DFT results

1. ZrO₂ glass, reaction Zr-O + HBr → Zr-Br + H-O of one molecule with one Zr-O bond, at a typical 2.38 Å Zr–O bond (attacked Zr with CN = 6 to O, leaving O bound to 4 Zr, angles 86°, 92° and 92° to the bond), final state: r2SCAN+rVV10 (remark: a learned potential made the glass; other bonds change too; the molecule falls apart with no barrier) interatomic distance from the attacked Zr center to the leaving-group O 3.28 Å, d(Zr–Br) between the attacked atom and the Br from the molecule 2.74 Å, distance d(Br–H) between the molecule's Br and the H being transferred 2.57 Å, separation between the departing oxygen and the hydrogen being transferred 0.97 Å